First-principles data

Formula; Space group; Case; Method; Remark; Result
AlN; -; boron replacing aluminum adjacent to a nitrogen interstitial, charge +3, Cs symmetry, local vibrational mode: the 5th highest of 5, mostly of atoms other than the defect's N and B, in a phonon gap; DFT-r2SCAN; "its lab check passed, but had no case like this; the structure may be metastable in r2SCAN"; "harmonic frequency ω 593 cm-1; harmonic wavenumber ν̃ after ¹¹B → ¹⁰B isotope substitution of the defect boron atom 595 cm-1"
OsAl; Pm-3m; hafnium diffusion by exchange with a vacancy, substitutional on the Al site, paired with an Al vacancy, chemical potentials limited by the elemental phases or spontaneous vacancy formation, competing compounds neglected; DFT-r2SCAN; "this method missed its lab check; diffusion in real samples may be far faster"; "activation energy for diffusion including vacancy formation in the osmium-rich limit 6.53 eV; activation energy for diffusion including vacancy formation in the aluminum-rich limit 7.41 eV"
bare (110) face of In₀.₅Ga₀.₅As; -; "surface In atom (bonded to 3 As, and to Cl of the adsorbate; 0.3 Å below the adsorbate-free surface's top heavy atom) beside reacted HCl (split into Cl (on In) and H (on As)), 0.69 nm⁻² coverage"; PBEsol ΔSCF on r2SCAN+rVV10 geometries; "its lab check passed, but had no case like this; the alloy is an ordered stand-in; its calibration, in a metal, may not carry over; other products may be lower"; In 3d5/2 BE (vs. E_vac of the adsorbate-free surface, one-point calibration to experiment) 448.73 eV
hydroxylated alpha-Al₂O₃ (0001) carrying 15.3 × 10¹⁴ bridging OH/cm²; -; "band of the Al-O stretch of OH bonded to two Al (the higher in wavenumber of 2 such; one mode per cell) at the reacting site after the step O-SiMe3* + TiCl4 → O-TiCl3* + SiMe3Cl (earlier: SiMe3(NMe2) binds at O-H and loses NMe2 as HNMe2), cell covering 1.4 square nanometres"; DFT-PBEsol; "not checked against measurements; the product may have lower forms; less sure, as it couples to atoms that were held"; IR band intensity per simulation cell (electric field along the surface normal) 2.0 km/mol
a shorted capacitor of polar (Pca21) HfO2 (001) between W(110) electrodes; -; 8 cation planes thick, bcc W strained to fit the film, abrupt single-domain model, polarization counted from cubic fluorite, with 1/2 O added and 1/2 H added for each outermost cation at its top interface, polarized away from the top interface; RPBE on r2SCAN+rVV10 geometries; "not checked against measurements; includes any change in the interface's reconstruction"; ΔE (stoichiometric to hydroxylated interface, O₂ and H₂ references, 0 K, uncorrected) -3.63 eV per OH added
a bilayer of PtSSe (Se-Pt-S from the bottom) on SnS2 sliding from AbC AbC to AbC BcA stacking; -; sites lettered from the bottom, anions in capitals, strained to a common lattice; HSE06-D3(BJ) on r2SCAN+rVV10 geometries; not checked against measurements; "change in the vacuum-to-vacuum electric potential difference, top minus bottom 76.9 mV; switchable 2D polarization (half the absolute change in out-of-plane dipole moment per unit area) 0.341 pC/m"
amorphous gallium-zinc oxide (1:1 Ga:Zn); -; "Zn atom (bonded to 4 O; 3.84 Å from the defect) at an O vacancy (charge +2; the missing O was bonded to 3 Ga; nearest metals Ga at 1.8 Å, Ga at 1.8 Å, Ga at 2.3 Å, Zn at 3.3 Å and Zn at 3.4 Å)"; DFT-r2SCAN; "such values missed their lab check; a learned potential made the glass; includes a lasting rearrangement of the glass"; "⁶⁷Zn quadrupolar coupling constant C_Q 29.8 MHz; asymmetry parameter η of the electric field gradient tensor 0.86"
prereaction complex for gas-phase formation of TaH₄F and HF from TaH₃F₂ and H₂ by protonolysis; -; singlet state; r2SCAN-D4//ωB97X-D3(BJ); not checked against measurements; H_rel (298 K, separated reactants as zero) -5.2 kJ/mol
wurtzite GaN; P63mc; Cd on Ga's site next to Sc on Ga's site, charge 0, spin 1/2, about Cs symmetry, nucleus: Ga with 4 N at 1.89 to 1.96 Å, 3.92 Å from the atom with the most spin, mean of 2 alike; DD-PBE0 on HSE06 geometries; the isotropic part lacks core polarization; "⁶⁹Ga isotropic hyperfine coupling -11.9 MHz; axial hyperfine coupling constant b of ⁶⁹Ga (with A∥ = a + 2b) -0.28 MHz"
La5Cu4As4O4Cl2; I4/mmm; r2SCAN structure; r2SCAN + Boltzmann transport with a constant mean free path; not checked against measurements; "transverse Lorentz-force magnetoresistance Δρ/ρ (mean over three axes, B × MFP = 100 T nm) 4.6 %; transverse Lorentz-force magnetoresistance Δρ/ρ (mean over three axes, B × MFP = 1000 T nm) 160 %; three-axis-averaged longitudinal orbital magnetoresistance at Bλ = 100 T·nm 3.5 %; three-axis-averaged longitudinal orbital magnetoresistance at Bλ = 1000 T·nm 25 %"
substitutional Sb atom in the top layer of Ru(10-11); -; -; RPBE on rescaled rev-vdW-DF2 geometries; the same calculation in rev-vdW-DF2 missed its lab check on pure metals; "reaction energy of Sb-for-Ru substitution by SbH₃ gas, with 3/2 H₂(g) and solid Ru as by-products -2.88 eV; solute segregation energy (zero at the corresponding site 4.4 Å deep, negative where this site is more stable) -2.78 eV"
monoclinic HfO₂; -; barium replacing hafnium adjacent to an interstitial hydrogen atom, charge -1, atom: Ba with 7 O at 2.35 to 2.62 Å and 1 H at 2.84 Å, part of the defect; r2SCAN ΔSCF; such values missed their lab check, which had only other elements; "Ba 3d binding energy minus that of barium substituting for hafnium in charge state -2 0.32 eV; initial-state term of ΔE_B(Ba 3d) (reference: Ba on the Hf site, defect charge -2) 0.31 eV; final-state contribution to the Ba 3d core-level shift relative to Ba on the Hf site in charge state -2 0.01 eV"
amorphous In-Zn oxide (In:Zn = 2:1); -; "O atom (bonded to 2 In and 2 Zn; 3.03 Å from the defect) at interstitial H (charge +1; as a hydroxyl; nearest metals Zn at 2.4 Å, Zn at 2.6 Å, In at 2.7 Å, In at 2.9 Å and In at 2.9 Å)"; HSE06 on r2SCAN geometries; "such values missed their lab check; a learned potential made the glass; the sign means little, as η is near 1"; ¹⁷O quadrupolar coupling constant C_Q 2.06 MHz
AlAs; F-43m; Al primary knock-on atom (PKA), 144-atom simulation box at 0 K, 4 bonded As neighbours, impulse along [0.34 0.92 -1] at 49° to the direction towards one of them, Al atom 3.9 Å forward along the recoil axis and 1.0 Å off it; r2SCAN molecular dynamics; not checked against measurements; "minimum recoil energy to leave any persistent lattice defect 9.52 eV; minimum recoil energy to create a vacancy–interstitial pair of either the recoiling atom or another atom 9.52 eV"
gaseous V(NCO)4; -; name: tetrakis(isocyanato)vanadium; ωB97M-V//ωB97X-D3(BJ); not checked against measurements; "ionization energy (adiabatic) 8.75 eV; electron affinity (vertical) 3.72 eV"
α-AlF3; R-3c; Se on F's site; DFT-HSE06; not checked against measurements; "zero-phonon transition energy for hole capture by the q = -1 defect 6.73 eV; Franck–Condon relaxation energy on hole trapping by the -1 charge state 1.51 eV; average phonon energy ⟨ħω⟩ for hole trapping at a defect of charge -1 67 meV; lower-bound estimate of the Huang–Rhys parameter S for hole trapping in charge state -1 22.4; classical barrier height E_b for nonradiative h⁺ capture at q = -1 4.52 eV; photoluminescence peak energy for radiative recombination of a valence-band hole with the defect in charge state -1 5.22 eV"
near-surface H migration away from the bulk at stepped Ir(211); -; H coverage 15.1 atoms/nm² (11 per cell), most weakly bound atom moving from its most stable subsurface site (depth ≤ 2.15 Å) to its most stable surface site, the rest staying adsorbed; RPBE on rescaled rev-vdW-DF2 geometries; "not checked against measurements; a lower route may have been missed"; overall energy barrier without zero-point correction 0.01 eV
GaSb (F-43m) with a substitutional tin concentration of 1.1×10²¹ cm⁻³ (6.25% of the gallium sublattice); -; periodic doping, neutral charge state, lattice vectors held at pristine r2SCAN+rVV10 values, SOC off; TASK on r2SCAN geometries; the same calculation in HSE06 missed its lab check; calculated electron-induced band gap change in the pristine host (jellium model, equal carrier density) -0.013 eV
zircon-type HfSiO₄; -; lanthanum replacing hafnium, charge 0, spin 1/2, about C1 symmetry, nucleus: Si with 4 O at 1.61 to 1.66 Å, 2.85 Å from the atom with the most spin; DD-PBE0 on HSE06 geometries; "the defect's images may have set the spin's place; the isotropic part lacks core polarization"; "²⁹Si isotropic hf coupling (A_xx + A_yy + A_zz)/3 12.6 MHz; silicon-29 dipolar hyperfine coupling constant (A∥ − A_iso)/2 -0.54 MHz"
gaseous SiH3(iPr-amd); -; name: (N,N'-diisopropylacetamidinato)silane; G0W0@ωB97X-D3(BJ)//ωB97X-D3(BJ); -; "ionisation energy of occupied level 1, counted from the highest, degenerate levels grouped 8.3 eV; ionisation energy of occupied level 2, counted from the highest, degenerate levels grouped 9.2 eV; ionisation energy of occupied level 3, counted from the highest, degenerate levels grouped 11.0 eV; ionisation energy of occupied level 4, counted from the highest, degenerate levels grouped 11.3 eV; ionisation energy of occupied level 5, counted from the highest, degenerate levels grouped 12.1 eV; ionisation energy of occupied level 6, counted from the highest, degenerate levels grouped 12.3 eV"
AlN with dual cation substitution by Sr (12.5%) and Hf (12.5%) in the layered-hexagonal (h-BN-type) phase, layers held planar; -; relaxed lattice parameters and positions (zero stress), one Al₃₆Sr₆Hf₆N₄₈ SQS, no configurational averaging; r2SCAN+rVV10; the same calculation in HSE06 missed its lab check; calculated band gap E_g (counting any defect levels) 2.40 eV
otherwise hydrogen-terminated Si(110) surface; -; "band of the antisymmetric deformation of GeH3 bonded to Si (mixed with the antisymmetric deformation of GeH3 bonded to Ge; 2 modes per cell) at the reacting site after the step Ge2H6(g) → GeH3* + GeH3* (at two bonded surface atoms (bare Si and bare Ge)), cell covering 1.3 square nanometres"; DFT-PBEsol; "not checked against measurements; the product may have lower forms"; IR band intensity per simulation cell (electric field along the surface normal) 3.6 km/mol
wurtzite AlN with Li on 12.5% of the cation sites and P on 12.5% of the cation sites; -; stress-free, one quasi-random Al36Li6P6N48 cell; HSE06 on r2SCAN+rVV10 geometries; this method missed its lab check; calculated band gap E_g (counting any defect levels) 1.83 eV
BAs (F-43m) with a substitutional silicon concentration of 2.3×10²¹ cm⁻³ (6.25% of the arsenic sublattice); -; neutral dopants in a periodic supercell, undoped r2SCAN lattice parameters; DFT-r2SCAN; not checked against measurements; SOC-induced change in E_VBM − E_F (undoped host, rigid-band approximation, same hole concentration) 0.065 eV